crystal & system & functional & remark & result \\
\hline
the reaction Al(N(CH3)2)3* + RhCl3* → Al(N(CH3)2)3Cl* + RhCl2* on Al/Rh-terminated RhAl(110) & - & r2SCAN+rVV10//rev-vdW-DF2 & this method puts whole depositions too far uphill & reaction energy (each species adsorbed separately) -0.79 eV \\
the reaction N2* → 2 N* on W(110) & - & r2SCAN+rVV10//rev-vdW-DF2 & not checked against measurements & reaction energy (each species adsorbed separately) -2.31 eV \\
β-Si3N4(0001) with 6.0 OH and 6.0 NH per nm² & reaction O-H* + HfCp(NMe2)3 → O-Hf(NMe2)3* + CpH (HfCp(NMe2)3 = (cyclopentadienyl)tris(dimethylamido)hafnium), 1.50 nm² cell & ωB97M-V//r2SCAN+rVV10 & not checked against measurements; the slab has a lower form & reaction energy (from the separated reactants to the separated products) -0.72 eV \\
the reaction CH2CHCHO* + O* → CH2CHCO* + OH* on Rh(111) & - & rev-vdW-DF2 & not checked against measurements & reaction energy (each species adsorbed separately) 0.04 eV \\
SiHI2(ads) → SiI2(ads) + H(ads) on Si-terminated RhSi(011) (MnP type, axes b < a < c) & - & optB88-vdW//rev-vdW-DF2 & not checked against measurements & reaction energy (each species adsorbed separately) -0.23 eV \\
splitting of surface-bound Al(C2H5)(acac) into Al(C2H5) and acac adsorbates on the IrAl(110) surface terminated by aluminum and iridium & acac: acetylacetonate & RPBE//rev-vdW-DF2 & this method puts whole depositions too far uphill & reaction energy (each species adsorbed separately) 0.57 eV \\
hydrogen transfer from adsorbed Ta(NH3)F2 to the N-terminated ε-TaN(10-11) surface to form adsorbed Ta(NH2)F2 & - & r2SCAN+rVV10//rev-vdW-DF2 & this method puts whole depositions too far uphill & reaction energy (each species adsorbed separately) -1.49 eV \\
reaction cyclo[CH(SiCl)CHCHCHCH]* → cyclo[CH(Si)CHCHCHCH]* + Cl* on Si-terminated ZrSi2(021) (axes c < a < b) & - & RPBE//rev-vdW-DF2 & not checked against measurements & reaction energy (each species adsorbed separately) -0.96 eV \\